Simulation summary

Formula  Space group  System  Functional  Fractional contribution of the wave-like channel to κph at T = 300 K from the BTE using a machine-learning potential (MLP) [%]  τ_4ph⁻¹/τ_tot⁻¹ for heat-carrying phonons at T = 300 K (machine-learned potential, Boltzmann equation) [%]  Cutoff MFP giving half of the total lattice thermal conductivity at 300 K by the BTE with a machine-learned force field [nm]  Lattice thermal conductivity along the a axis at 300 K from the Boltzmann transport equation with a machine learning interatomic potential [W/m-K]  Lattice thermal conductivity κb at 300 K from BTE calculations with an ML potential [W/m-K]  Lattice thermal conductivity κL in the c direction at 300 K from the phonon BTE with a machine learning interatomic potential [W/m-K]  measured
tetragonal Zr2HfGeO8  I-4  temperature: 300  Boltzmann equation in PET-MAD, on a structure that the potential relaxed and DFT didn't  14.71  7.7  5.7  3.71  3.71  2.21  -
tetragonal VLuO4  I41/amd  temperature: 300, grain: 50  Boltzmann equation in PET-MAD, on a structure that the potential relaxed and DFT didn't  5.78  6.9  25.4  5.77  5.77  8.35  thermal conductivity 8 W/(m K) (single crystal, along c, undoped, approximate literature average)
ZnCr2O4  Fd-3m  temperature: 300  Boltzmann equation in PET-OMat, on a structure that the potential relaxed and DFT didn't  1.69  5.1  160.8  36.62  36.62  36.62  -
trigonal Os2BaO6  P-31m  temperature: 300  Boltzmann equation in PET-OMat, on a structure that the potential relaxed and DFT didn't  5.66  8.9  12.6  4.20  4.20  1.80  -
orthorhombic FeBaN3  Cmcm  temperature: 300  Boltzmann equation in PET-OMat, on a structure that the potential relaxed and DFT didn't  4.39  9.6  12.5  6.15  2.57  4.31  -
cubic InLiSi  F-43m  temperature: 300  Boltzmann equation in PET-MAD, on a structure that the potential relaxed and DFT didn't  0.80  8.3  109.7  10.60  10.60  10.60  -
hexagonal BN  P63/mmc  temperature: 300, grain: 20  Boltzmann equation in PET-OMAD, on a structure that the potential relaxed and DFT didn't  0.00  8.0  82.0  299.11  299.11  3.21  BN (hexagonal, P63/mmc): thermal conductivity 400 W/(m K) (in the basal plane, 298 K, bulk, approximate), thermal conductivity 3 W/(m K) (along c, approximate value)
tetragonal ordered Mg0.5Zn0.5O  P-4m2  temperature: 300  Boltzmann equation in PET-MAD, on a structure that the potential relaxed and DFT didn't  0.41  6.0  71.3  43.81  43.81  31.61  -
ZnAl3As3Se  R3m  temperature: 300  Boltzmann equation in PET-MAD, on a structure that the potential relaxed and DFT didn't  0.82  9.0  196.6  20.12  20.12  17.72  -
NaTlGa2Te3  Cmcm  temperature: 300  Boltzmann equation in PET-MAD, on a structure that the potential relaxed and DFT didn't  21.79  11.5  14.3  0.55  0.54  0.47  -
orthorhombic TiPt2O6  Pnnm  temperature: 300  Boltzmann equation in PET-MAD, on a structure that the potential relaxed and DFT didn't  2.64  6.7  66.2  13.19  16.50  35.87  -
tetragonal AlGeTaO6  P42nm  temperature: 300  Boltzmann equation in PET-MAD, on a structure that the potential relaxed and DFT didn't  4.06  2.9  52.1  12.78  12.78  10.62  -
monoclinic Ni3RbO6  C2/m  temperature: 300  Boltzmann equation in PET-OMat, on a structure that the potential relaxed and DFT didn't  6.06  5.7  9.1  7.95  9.42  1.45  -
rhombohedral BiTlTe2  R-3m  temperature: 300  Boltzmann equation in PET-MAD, on a structure that the potential relaxed and DFT didn't  14.44  18.3  7.8  1.03  1.03  0.89  -
TiGeO4  Cmmm  temperature: 300, grain: 20  Boltzmann equation in PET-MAD, on a structure that the potential relaxed and DFT didn't  2.90  6.6  20.8  15.51  12.80  25.27  -
monoclinic GaCdBaKTe4  C2/c  temperature: 300  Boltzmann equation in PET-MAD, on a structure that the potential relaxed and DFT didn't  41.98  13.4  17.9  0.34  0.37  0.29  -